{"compound": "C6NH6Br3", "space_group": "P2_1/m", "system": "biaxially strained by -3% in the (001) plane", "method": "r2SCAN+D3(BJ)", "direction-averaged hole mass mh (harmonic mean) [m0]": 2.609}
{"compound": "CdP2", "space_group": "Pna21", "system": "at 3 GPa", "method": "GLLB-SC", "direction-averaged hole mass mh (harmonic mean) [m0]": 0.575}
{"compound": "MgZnPbMnO6", "space_group": "R3", "method": "HLE17", "remark": "doubtful", "direction-averaged hole mass mh (harmonic mean) [m0]": 3.062}
{"compound": "UO2H2", "space_group": "R-3m", "method": "r2SCAN+D3(BJ)", "direction-averaged hole mass mh (harmonic mean) [m0]": 0.769}
{"compound": "Na2TlSbO4", "space_group": "I-42m", "method": "BLYP", "direction-averaged hole mass mh (harmonic mean) [m0]": 1.348}
{"compound": "SrTiN2O8", "space_group": "C2/c", "system": "biaxially strained by -1.2% in the (100) plane", "method": "DFT (r2SCAN)", "direction-averaged hole mass mh (harmonic mean) [m0]": 1.569, "ΔE vs. the undeformed cell [meV per atom]": 2.229, "⟨σ∥⟩ (tension positive) [GPa]": -2.242}
{"compound": "H6InGaN2F6", "space_group": "Cm", "system": "-2% biaxial strain in the (001) plane", "method": "DFT (r2SCAN)", "remark": "doubtful", "direction-averaged hole mass mh (harmonic mean) [m0]": 4.005}
{"compound": "ordered Cd0.5Zn0.5S0.25Se0.75", "space_group": "R3m", "method": "DFT (PBEsol)", "direction-averaged hole mass mh (harmonic mean) [m0]": 0.206}
{"compound": "Al6Se5S", "space_group": "P3m1", "system": "under 0.5 GPa pressure", "method": "rev-vdW-DF2", "direction-averaged hole mass mh (harmonic mean) [m0]": 0.403}
{"compound": "C14H12O8S4", "space_group": "P-1", "system": "+3.6% axial strain along [100] at fixed cross-section", "method": "DFT (r2SCAN)", "remark": "doubtful", "direction-averaged hole mass mh (harmonic mean) [m0]": 2.340}
{"compound": "ZnInGaSe3Te", "space_group": "P1", "system": "-2.4% uniaxial strain along [100]", "method": "DFT (r2SCAN)", "direction-averaged hole mass mh (harmonic mean) [m0]": 0.310, "ΔE vs. the undeformed cell [meV per atom]": 1.794, "applied uniaxial stress (σ > 0 for tension) [GPa]": -0.808}
{"compound": "BiAsTe", "space_group": "Pnma", "method": "v2-sregTM", "remark": "doubtful", "direction-averaged hole mass mh (harmonic mean) [m0]": 0.208}
{"compound": "Ge2S3H2", "space_group": "R-3", "system": "biaxially strained by -1.5% in the (0001) plane", "method": "rev-vdW-DF2", "remark": "doubtful: two programs disagree under rev-vdW-DF2", "direction-averaged hole mass mh (harmonic mean) [m0]": 6.061}
{"compound": "half-Heusler TiNiGe", "space_group": "F-43m", "system": "+0.8% uniaxial strain along [111]", "method": "HLE16", "direction-averaged hole mass mh (harmonic mean) [m0]": 1.089}
{"compound": "KInP2S7", "space_group": "C2", "method": "DFT (r2SCAN)", "remark": "doubtful", "direction-averaged hole mass mh (harmonic mean) [m0]": 1.312}
{"compound": "Ge2Bi2S2Te3", "space_group": "R3m", "system": "-1.6% biaxial strain in the (0001) plane", "method": "rev-vdW-DF2", "direction-averaged hole mass mh (harmonic mean) [m0]": 0.407, "ΔE vs. the undeformed cell [meV per atom]": 3.710, "⟨σ∥⟩ (tension positive) [GPa]": -1.290}
{"compound": "NaBaCdBi", "space_group": "F-43m", "method": "DFT (r2SCAN)", "direction-averaged hole mass mh (harmonic mean) [m0]": 0.699}
{"compound": "Ga3Al2P4As", "space_group": "R3m", "method": "optPBE-vdW", "direction-averaged hole mass mh (harmonic mean) [m0]": 0.226}
{"compound": "Se2S", "space_group": "P21", "system": "at 8 GPa", "method": "r2SCAN+D3(BJ)", "remark": "doubtful", "direction-averaged hole mass mh (harmonic mean) [m0]": 0.442}
{"compound": "CO2", "space_group": "Pa-3", "system": "at 2 GPa", "method": "HSEsol", "remark": "doubtful", "direction-averaged hole mass mh (harmonic mean) [m0]": 3.820}
{"compound": "TaNbO5", "space_group": "Pm", "system": "+2.4% biaxial strain parallel to (001), zero out-of-plane strain", "method": "DFT (PBEsol)", "remark": "doubtful", "direction-averaged hole mass mh (harmonic mean) [m0]": 2.232}
{"compound": "ordered Rb1.5K0.5ZnPb", "space_group": "Pm", "system": "biaxially strained by -1.5% in the (001) plane", "method": "DFT (PBEsol)", "remark": "doubtful: the gap is so narrow that the bands may be inverted", "direction-averaged hole mass mh (harmonic mean) [m0]": 1.050}
{"compound": "MnInAsSe", "space_group": "R3m", "method": "TASK", "remark": "not the ground state", "direction-averaged hole mass mh (harmonic mean) [m0]": 0.183, "largest local magnetic moment (spin contribution) [μ_B]": 4.548}
{"compound": "C16H22N2O4S", "space_group": "P1", "method": "rVV10", "direction-averaged hole mass mh (harmonic mean) [m0]": 2.295}
{"compound": "In2HfBr2I4", "space_group": "C2/m", "system": "biaxially strained by +3% in the (100) plane", "method": "DFT (r2SCAN)", "remark": "doubtful", "direction-averaged hole mass mh (harmonic mean) [m0]": 0.962}
{"compound": "ScGaO3", "space_group": "Pmn21", "method": "DFT (r2SCAN)", "remark": "doubtful", "direction-averaged hole mass mh (harmonic mean) [m0]": 1.753}
{"compound": "C2H6Cl5SeTa", "space_group": "Cmc21", "system": "at 0.5 GPa", "method": "r2SCAN+D3(BJ)", "direction-averaged hole mass mh (harmonic mean) [m0]": 3.858}
{"compound": "Te2Se", "space_group": "P6_3mc", "system": "+1.5% uniaxial strain parallel to [0001]", "method": "rev-vdW-DF2", "direction-averaged hole mass mh (harmonic mean) [m0]": 0.241, "ΔE vs. the undeformed cell [meV per atom]": 0.566, "applied uniaxial stress (σ > 0 for tension) [GPa]": 0.429}
{"compound": "WSnO4", "space_group": "Pnna", "system": "+4.5% shear strain between [001] and [100]", "method": "r2SCAN+rVV10", "remark": "doubtful", "direction-averaged hole mass mh (harmonic mean) [m0]": 1.938}
{"compound": "NaHgSe", "space_group": "C2/m", "method": "WC", "direction-averaged hole mass mh (harmonic mean) [m0]": 0.469}
{"compound": "ordered Hg0.2Cd0.8Te", "space_group": "R3m", "method": "DFT-LDA", "remark": "doubtful: the gap is so narrow that the bands may be inverted", "direction-averaged hole mass mh (harmonic mean) [m0]": 0.070}
{"compound": "Ga2Al5P4As3", "space_group": "R3m", "system": "+0.5% biaxial strain in the (10-10) plane", "method": "DFT (PBEsol)", "direction-averaged hole mass mh (harmonic mean) [m0]": 0.237, "ΔE vs. the undeformed cell [meV per atom]": 0.496, "⟨σ∥⟩ (tension positive) [GPa]": 0.787}